Simulation summary

| formula | symmetry | system | method | surface energy [J/m2] |
|---|---|---|---|---|
| SrZn2Sb2 | P-3m1 | (11-20) surface, 6.7 Å film | PBEsol | 0.5 |
| ordered In<sub>0.5</sub>Ga<sub>0.5</sub>Sb | Pmn2<sub>1</sub>, orthorhombic | (100)-oriented surface, 4.4 Å film | PBEsol | 0.4 |